Simulation summary

r²SCAN run on SrMgCuGe2 (I-4m2) finished: states at the Fermi level = 0.23 per eV per atom
r2SCAN+U run on BaNiF5 (P212121) finished: Curie temperature = 18 K, mean field temperature = 41 K, Curie Weiss temperature = 41 K, magnon bandwidth = 42 meV, spin wave stiffness = 31 meV Å², exchange stiffness = 0.13 pJ/m